DFT results

crystal & symmetry & case & method & remark & surface energy [J/m²] \\
\hline
tetragonal Nb6PtGa & I4/mmm, #139 & (100) surface plane, 11.9 Å slab & r²SCAN & - & 2.10 \\
orthorhombic GaAlBAs3 & Imm2, #44 & (100) surface plane, 11.3 Å slab & HSE03 & doubtful: it includes the strain energy of another functional's geometry & 0.68 \\
hexagonal Sr3RhN3 & P63/m, #176 & (0001) surface plane, 10.5 Å slab & GGA-PBEsol & - & 0.71 \\
monoclinic V5Ru2 & C2/m, #12 & (100) surface plane, 9.3 Å slab & r²SCAN+SOC & doubtful: it includes the strain energy of another functional's geometry & 3.37 \\
orthorhombic ZrPdSn & Pnma, #62 & (010) surface plane, 4.5 Å slab & MACE-MPA-0 (machine-learned potential) & doubtful & 1.19 \\
orthorhombic BaCu2HfSe4 & I222, #23 & (001) surface plane, 12.7 Å slab & r²SCAN & - & 0.23 \\
SrHOI & Pnma & (010) surface, 4.2 Å film & HSE12+SOC & doubtful: it includes the strain energy of another functional's geometry & 0.25 \\
MnRh2Sb & I4/mmm & (100) surface, 4.1 Å film & MACE-MPA-0 (machine-learned potential) & - & 1.24 \\
Cs2LaAgI6 & P-3m1 & (10-10) surface, 7.2 Å film & SCAN+rVV10 & doubtful: it includes the strain energy of another functional's geometry & 0.13 \\
monoclinic Sr5Sn2 & C2/c, #15 & (001) surface plane, 12.6 Å slab & PET-OMat-S (machine-learned potential) & - & 0.50 \\
tetragonal FeSi2 (iron disilicide) & P4/mmm, #123 & (101) surface plane, 7.1 Å slab & HSE & doubtful: it includes the strain energy of another functional's geometry & 1.80 \\
MgLaCuZn & F-43m & (110) surface, 9.7 Å film & MS-PBEl & doubtful: it includes the strain energy of another functional's geometry & 0.92 \\